Simulation summary

| formula | space group | system | theory | result |
|---|---|---|---|---|
| hexagonal BP | No. 187 | - | PET-OMAD-S (machine-learned potential) | energy relative to zinc blende 1292 meV/atom |
| cubic HgLiCl3 | No. 221 | - | DFT (r2SCAN) | enthalpy of formation -0.94 eV atom⁻¹ |
| monoclinic NiIr2CoSi4 | No. 6 | pressure: 12 GPa | DFT (r2SCAN) | density of states N(E) averaged over approximately EF ± 0.2 eV 0.379 states/eV per atom |
| tetragonal PtCo6Mn | No. 123 | biaxially strained by +1.5% in the (100) plane, cell otherwise fixed | DFT (r2SCAN) | largest single-site spin moment (m_max) 3.366 μ_B |